Simulation summary

[r2SCAN with half a core hole] amorphous InGaZnO4 of low density (4.75 g/cm³), O atom (neighbours In at 2.09 Å (which has 5 O), In at 2.12 Å (5 O), In at 2.15 Å (4 O); 2.46 Å from the defect) at an O vacancy (charge 0; the missing O was bonded to 3 In; nearest metals In at 1.7 Å, In at 1.9 Å, In at 2.0 Å, Zn at 3.1 Å and Zn at 3.4 Å), 1 eV broadening, energy scale calibrated to ZnO's measured peak (remark: not checked against measurements; a learned potential made the glass): absolute height of the 1st of 4 peaks in the oxygen K-edge absorption spectrum = 1.04 Mb, maximum cross-section σ_max of O K-edge absorption peak 2 of 4 = 0.81 Mb, σ_peak (O K-edge XAS, peak 3 of 4) = 0.72 Mb, O K-edge absorption cross section at the 4th of 4 peaks = 0.69 Mb
[r2SCAN with a full core hole] amorphous In-Ga-Zn-O (In:Ga:Zn = 10:1:1), O atom (neighbours In at 2.15 Å (which has 5 O), In at 2.15 Å (5 O), In at 2.16 Å (5 O), In at 2.26 Å (6 O)), defect-free, quenched sample 5, 1 eV broadening, energy scale calibrated to ZnO's measured peak (remark: not checked against measurements; a learned potential made the glass): absolute height of the 1st of 2 peaks in the oxygen K-edge absorption spectrum = 1.19 Mb, maximum cross-section σ_max of O K-edge absorption peak 2 of 2 = 0.69 Mb